Simulation summary

| crystal | space group | method | remark | formation energy [eV/atom] |
|---|---|---|---|---|
| Ag2HgGeSSe3 | Cm | MS2 | doubtful: it includes the strain energy of another functional's geometry | -0.16 |
| LaNiBi | P63/mmc | rMS-RPBEl | - | -0.65 |
| Fe2AlGe | No. 42 | PET-OMat-S (machine-learned potential) | - | -0.21 |
| C9Cl5N | P-1 | r2SCAN meta-GGA | doubtful: it includes the strain energy of another functional's geometry | 0.21 |
| SrPtGa2Si | No. 107 | DFT (PBEsol) | - | -0.70 |
| Mg7NiO8 | No. 123 | DFT (PBEsol) | - | -2.55 |
| Sn2HfBr8 | No. 12 | r2SCAN+rVV10 | doubtful: it includes the strain energy of another functional's geometry | -1.36 |
| P8S9 | No. 166 | r2SCAN+D3(BJ) | - | 0.04 |
| ZrNbSe4 | No. 10 | r2SCAN+rVV10 | - | -1.23 |
| Sc10Bi5Sb3Te2 | No. 38 | DFT (PBEsol) | - | -0.90 |
| Rb4AgI5 | No. 71 | r2SCAN meta-GGA | - | -1.50 |
| Pt2Zn | No. 227 | PET-OMAD-S (machine-learned potential) | - | 0.00 |
| RhAl2 | No. 139 | DFT (PBEsol) | - | -0.78 |
| Ir3Ge4 | No. 166 | DFT (PBEsol) | - | -0.25 |
| VWCN | No. 156 | PET-MAD-S 1.6 (machine-learned potential) | - | -0.44 |
| Os2B3 | No. 194 | RPA@r2SCAN | - | -0.23 |
| Mg4In3Sn | P4/mmm | PBEsol+D3(BJ) | - | -0.17 |
| BiInSe3 | No. 160 | r2SCAN+D3(BJ) | - | -0.56 |
| InGaS2Se | No. 8 | HSE06 hybrid DFT | - | -0.68 |
| LuHgPb | No. 194 | OFR2 | doubtful: it includes the strain energy of another functional's geometry | -0.23 |
| ordered K0.4Li0.6Br | No. 12 | SevenNet-l3i5+D3(BJ) (machine-learned potential) | - | -1.84 |
| Y2V2CSi2 | No. 12 | PET-OMat-S (machine-learned potential) | - | -0.65 |
| B2 LaIn | - | WC | - | -0.54 |
| Ni5InAs | No. 123 | DFT-LDA | doubtful: it includes the strain energy of another functional's geometry | -0.20 |